Simulation summary

We ran DFT-PBE on CaTaNb₂O₆ in No. 38 ((100) biaxial strain, ε = -1.5%) and found that its electronic density of states near the Fermi level (within about 0.2 eV) is 0.351 states/eV per atom.
We ran DFT (LDA) on δ-tantalum nitride in No. 225 (remark: doubtful) and found that its electronic density of states near the Fermi level (within about 0.2 eV) is 0.352 states/eV per atom.
When hexagonal ReB2 in P63/mmc is calculated with r²SCAN+rVV10, the electronic density of states near the Fermi level (within about 0.2 eV) is 0.193 states/eV per atom.
We ran DFT-r2SCAN on PdNiGe₂ in No. 31 and found that its electronic density of states near the Fermi level (within about 0.2 eV) is 0.276 states/eV per atom.
When CoPd₃GeSi₃ in No. 6 (P = 2 GPa) is calculated with DFT-PBEsol, the electronic density of states near the Fermi level (within about 0.2 eV) is 0.295 states/eV per atom.
We ran DFT-PBEsol on rutile TaO2 in P42/mnm and found that its electronic density of states near the Fermi level (within about 0.2 eV) is 0.406 states/eV per atom.
When SnGeSe4 in P-3m1 is calculated with rVV10 (remark: doubtful), the electronic density of states near the Fermi level (within about 0.2 eV) is 0.259 states/eV per atom.
When Pd₂Ge in No. 194 (P = 3 GPa) is calculated with DFT-r2SCAN, the electronic density of states near the Fermi level (within about 0.2 eV) is 0.482 states/eV per atom.
When Y₂CuO₄ in No. 139 is calculated with DFT-r2SCAN, the electronic density of states near the Fermi level (within about 0.2 eV) is 0.095 states/eV per atom.
When a 2D sheet of HfTiSe₄ (uniaxial strain of +2% parallel to the shortest primitive vector) is calculated with DFT-PBE (remark: doubtful), the electronic density of states near the Fermi level (within about 0.2 eV) is 0.119 states/eV per atom.
When MnCo₇ in No. 123 is calculated with DFT-PBEsol, the electronic density of states near the Fermi level (within about 0.2 eV) is 1.464 states/eV per atom, the DOS spin polarization near E_F is -21.53 % and the largest local spin magnetic moment μ_spin is 1.646 μ_B.
When CuIn2Te4 in I-4 (+1% biaxial strain in the (100) plane) is calculated with DFT-PBE, the electronic density of states near the Fermi level (within about 0.2 eV) is 0.530 states/eV per atom.
We ran PBE+D3(BJ) on In₃GaP₄ in No. 47 and found that its electronic density of states near the Fermi level (within about 0.2 eV) is 0.358 states/eV per atom.
When TiCrN₂ in No. 164 (P = 15 GPa) is calculated with DFT-PBEsol (remark: doubtful), the electronic density of states near the Fermi level (within about 0.2 eV) is 0.470 states/eV per atom and the ⟨v_F⟩ is 2.472 10⁵ m/s.
When CaCu2Si2 in I4/mmm (at 2 GPa) is calculated with DFT (LDA), the electronic density of states near the Fermi level (within about 0.2 eV) is 0.294 states/eV per atom.
We ran DFT (LDA) on cubic vanadium nitride (using the VC cell parameters) and found that its electronic density of states near the Fermi level (within about 0.2 eV) is 0.831 states/eV per atom, its ⟨v_F⟩ is 4.445 10⁵ m/s and its largest local spin magnetic moment μ_spin is 0.000 μ_B.
When Sb2GaP2As in P3m1 (on the lattice of In2GaP2As) is calculated with PBE+D3(BJ), the electronic density of states near the Fermi level (within about 0.2 eV) is 0.474 states/eV per atom.
When HfTi2N3 in Immm is calculated with DFT-PBE, the electronic density of states near the Fermi level (within about 0.2 eV) is 0.417 states/eV per atom.
We ran PBE+D3 on BeHg₂Zn in No. 4 (uniaxially strained by -1.5% along [001]) and found that its electronic density of states near the Fermi level (within about 0.2 eV) is 0.279 states/eV per atom.
We ran optB88-vdW on Ta₂Mo₃Co₃ in No. 38 and found that its electronic density of states near the Fermi level (within about 0.2 eV) is 1.261 states/eV per atom.
When RhCuAl2 in P4mm is calculated with LDA (VWN), the electronic density of states near the Fermi level (within about 0.2 eV) is 0.418 states/eV per atom and the ⟨v_F⟩ is 4.861 10⁵ m/s.
When FeMnPdNi in No. 47 (uniaxially strained by +2% along [010]) is calculated with DFT-PBE, the electronic density of states near the Fermi level (within about 0.2 eV) is 1.044 states/eV per atom, the ⟨v_F⟩ is 3.053 10⁵ m/s, the DOS spin polarization near E_F is -59.66 %, the largest local spin magnetic moment μ_spin is 3.531 μ_B, the strain energy E_s is 1.257 meV per atom and the applied uniaxial stress (σ > 0 for tension) is 1.739 GPa.
We ran LAK on IrO2 in P42/mnm and found that its electronic density of states near the Fermi level (within about 0.2 eV) is 0.485 states/eV per atom.
We ran DFT-PBE on a 2D sheet of ZrTiP₂Cl₂ (strained +0.5% along both in-plane axes) (remark: doubtful) and found that its electronic density of states near the Fermi level (within about 0.2 eV) is 0.112 states/eV per atom.
When Sc2V2GeSi in P4mm (+1% uniaxial strain along [100]) is calculated with DFT (LDA), the electronic density of states near the Fermi level (within about 0.2 eV) is 1.119 states/eV per atom and the largest local spin magnetic moment μ_spin is 0.000 μ_B.
When W5Mo2 in Fmmm is calculated with rev-vdW-DF2, the electronic density of states near the Fermi level (within about 0.2 eV) is 0.542 states/eV per atom.
We ran DFT-PBE on Ga₂AlInAsBi₃ in No. 8 (uniaxially strained by +2% along [010]) (remark: doubtful) and found that its electronic density of states near the Fermi level (within about 0.2 eV) is 0.067 states/eV per atom.
When IrPt₂PdSi₄ in No. 6 (+3% strain along [001], no Poisson relaxation) is calculated with DFT-PBE, the electronic density of states near the Fermi level (within about 0.2 eV) is 0.272 states/eV per atom, the strain energy E_s is 11.51 meV per atom and the applied uniaxial stress (σ > 0 for tension) is 7.853 GPa.
When HfNbAlC in No. 164 is calculated with DFT-PBE, the electronic density of states near the Fermi level (within about 0.2 eV) is 0.329 states/eV per atom.
We ran DFT-r2SCAN on LaLuFe₂O₆ in No. 155 and found that its electronic density of states near the Fermi level (within about 0.2 eV) is 0.348 states/eV per atom, its DOS spin polarization near E_F is -30.92 % and its largest local spin magnetic moment μ_spin is 3.730 μ_B.
When Ni6AlGe in P4/mmm is calculated with DFT-PBE, the electronic density of states near the Fermi level (within about 0.2 eV) is 0.828 states/eV per atom, the DOS spin polarization near E_F is -39.81 % and the largest local spin magnetic moment μ_spin is 0.190 μ_B.
We ran PBEsol+SOC on LuOs₂Si₂ in No. 139 ((100) biaxial strain, ε = +3%) and found that its electronic density of states near the Fermi level (within about 0.2 eV) is 0.602 states/eV per atom.